{"compound": "ScHf5N5", "space_group": "No. 12", "system": "dilute solid solution of silver", "method": "r2SCAN meta-GGA", "E_sol(Ag_N) [eV]": 5.39, "heat of solution of silver on the nitrogen sublattice at the solubility limit [eV]": 5.39, "volume change per Ag atom substituting for N [Å3]": 19.2}